Simulation summary

Ni2Si (Pnma), S trapped at a vacancy of Si
functional: r²SCAN+rVV10 on rescaled r²SCAN geometries
remark: not checked against measurements; the small cell strains the interstitial, raising its energy
log10 of the vacancies per host atom needed to trap half of the S (100 °C): -65.6
log10 of the vacancies per host atom needed to trap half of the S (400 °C): -36.6
log10 of the vacancies per host atom needed to trap half of the S (800 °C): -23.1